Calculated properties

At the HSE06 level, the La-decorated O vacancy (2 adjacent Hf replaced with 2 La) in the vicinity of the a-HfO2-on-a-SiO2 interface (z = 1.2 Å into amorphous HfO2, with z = 0 at interface 1) (remark: one site in one model; shallow levels aren't counted; a nearby site is lower; a lower state of another sort isn't counted) shows a stable charge with the Fermi level at the VBM of amorphous HfO2 of 0.00 e and a stable charge with the Fermi level at the CBM of amorphous HfO2 of -2 e.